Computed values

According to DFT-HSE06, the Y–H complex (Y<sub>Hf</sub>–H<sub>i</sub>) in monoclinic HfO<sub>2</sub> (charge +1, spin 1/2, about C1 symmetry, nucleus: Hf with 7 O at 2.06 to 2.19 Å, 2.17 Å from the atom with the most spin) (remark: the isotropic part lacks core polarization) has a smallest-magnitude principal value of the ¹⁷⁷Hf hyperfine tensor of -15.5 MHz, a ¹⁷⁷Hf HFC principal value A<sub>ii</sub> (second largest in magnitude) of -16.7 MHz and a hafnium-177 hyperfine interaction tensor eigenvalue farthest from zero of -18.1 MHz.